Calculated properties

DFT (PBEsol) gives Ga3V3N8 [P-6] (remark: doubtful: the gap is so narrow that the bands may be crossed or inverted) a calculated band gap of 0.08 eV.

GLLB-SC gives AlPO4 (aluminum phosphate) [I-4, tetragonal] (under uniaxial strain of +2.4% in the [110] direction, other dimensions fixed) an electron effective mass of 0.61 m_e.